DFT results

At the DFT (LDA) level, SiTiZr (I4/mmm, #139) shows a volume of 16.6 Å³/atom.

At the DFT-HSE06 level, Fe5Ga (C2/m, #12) (+2.4% uniaxial strain along [010]) shows a density of states within about 0.2 eV of the Fermi level of 0.374 states/eV per atom, a spin polarisation near the Fermi level of -40.68 %, a largest spin moment on one atom of 3.078 μB, an energy relative to the unstrained cell of 5.155 meV/atom and a uniaxial stress, positive in tension of 5.221 GPa.